DFT (r2SCAN) predicts that La2Pd2Ge(101) [P4/mbm] (slab thickness = 10.6 Å) has a surface energy of 1.0 J m-2.